crystal, space group, functional, result
monoclinic Cs3CeY2S6, "C2/m, monoclinic", r2SCAN+rVV10, heat of formation -2.16 eV/atom
Ni2RhPt5, Pbam, r2SCAN meta-GGA, plasma energy 5.22 eV; √⟨v_F²⟩ 3.45 ×10⁵ m/s; electrical resistivity times electron MFP 7.40 ×10⁻¹⁶ Ω m²; lowest free-carrier plasma energy 5.05 eV; maximum plasma frequency 5.35 eV; product of bulk resistivity and mean free path (ρ_0λ) along the optimal axis 7.01 ×10⁻¹⁶ Ω m²